Simulation summary

[r2SCAN+rVV10] hydroxylated hexagonal La₂O₃(0001) (10.0 OH/nm²), reaction MoCl5 → MoCl4* + Cl*, 1.20 nm² cell (remark: other bonds change too; the slab has a lower form; the surface has many forms, and lower ones may exist): d_TS(Mo–O) of the bond formed in the reaction = 1.72 Å, d_TS(Cl–La) of the bond formed in the reaction = 3.05 Å, d_TS(Mo–Cl) of the bond cleaved in the reaction = 3.28 Å, TS imaginary frequency (lower bound) = 76 cm^-1, zero-point energy of the transition state less that of the separated reactants = 0.07 eV